| Crystal | Case | Theory | Remark | E$_{m}$ (long-range, from the deepest site), q = +1 [eV] |
|---|---|---|---|---|
| interstitial H in amorphous In-Ga-Zn oxide (In:Ga:Zn = 5:1:3) | 168-atom sample no. 4 | r2SCAN | a learned potential made the glass; the activation energy is too high, to judge by measurements | 1.18 |
| interstitial H in amorphous Sn-Zn oxide (Sn:Zn = 1:1) | 155-atom sample no. 3 | r2SCAN | a learned potential made the glass; the activation energy is too high, to judge by measurements on In-Ga-Zn oxides | 1.06 |
| interstitial H in amorphous In-Mg-O with an In/Mg atomic ratio of 5/1 | number of atoms: 145, sample index: 3 | DD-PBE0 | a learned potential made the glass; the activation energy is too high, to judge by measurements on In-Ga-Zn oxides | 1.40 |
| interstitial H in amorphous In-Hf-O with an In/Hf atomic ratio of 5/1 | average of all samples | DD-PBE0 | a learned potential made the glass; the activation energy is too high, to judge by measurements on In-Ga-Zn oxides | 1.35 |